Simulation summary

* Ti5Rh4Pt (space group P4/mmm), (101) surface, 11.4 Å film: r²SCAN near-Fermi-level density of states (DOS, window half-width ≈ 0.2 eV) 0.929 states/eV per atom
* Ir2AuZn3 (space group P4/mmm): r²SCAN+SOC near-Fermi-level density of states (DOS, window half-width ≈ 0.2 eV) 0.289 states/eV per atom
* YPd2Sn(10-10) surface (space group P63/mmc), thickness t = 3.9 Å: GGA-PBEsol (remark: doubtful) near-Fermi-level density of states (DOS, window half-width ≈ 0.2 eV) 0.625 states/eV per atom
* MgPt2Al (space group I4/mmm), (100) surface, 4.1 Å film: DFT-LDA (remark: doubtful) near-Fermi-level density of states (DOS, window half-width ≈ 0.2 eV) 0.494 states/eV per atom
* Sc4Pt2CuZn (space group R-3m), (11-20) surface, 9.2 Å film: HSE near-Fermi-level density of states (DOS, window half-width ≈ 0.2 eV) 0.600 states/eV per atom
* Sc2SbTe(11-20) surface (space group R-3m), thickness t = 8.2 Å: DFT-LDA near-Fermi-level density of states (DOS, window half-width ≈ 0.2 eV) 0.755 states/eV per atom
* ScNi2Zn(110) surface (space group P4/mmm), thickness t = 6.6 Å: GGA-PBEsol (remark: doubtful) near-Fermi-level density of states (DOS, window half-width ≈ 0.2 eV) 0.404 states/eV per atom
* CaMnSb2 (space group P4/nmm), (100) surface, 6.4 Å film: r²SCAN (remark: not the ground state) near-Fermi-level density of states (DOS, window half-width ≈ 0.2 eV) 0.496 states/eV per atom, spin polarization ratio near the Fermi energy 41.83 %, largest single-site spin moment (m_max) 3.117 Bohr magnetons
* Ti2TaAl3 (space group Cmmm): GGA-PBEsol near-Fermi-level density of states (DOS, window half-width ≈ 0.2 eV) 0.666 states/eV per atom, VRH shear modulus G 76.88 GPa, Young's modulus (Voigt–Reuss–Hill average) 193.8 GPa, VRH Poisson's ratio 0.261, aggregate compressional wave velocity VP 6.177 km s⁻¹, polycrystalline shear wave velocity 3.515 km s⁻¹
* PdWP2(11-20) surface (space group P63/mmc), thickness t = 8.5 Å: GGA-PBEsol near-Fermi-level density of states (DOS, window half-width ≈ 0.2 eV) 0.463 states/eV per atom
* TaMoO4(100) surface (space group Cmmm), thickness t = 10.4 Å: r²SCAN near-Fermi-level density of states (DOS, window half-width ≈ 0.2 eV) 0.453 states/eV per atom
* Ta3Mo(100) surface (space group I4/mmm), thickness t = 9.2 Å: DFT-LDA near-Fermi-level density of states (DOS, window half-width ≈ 0.2 eV) 1.083 states/eV per atom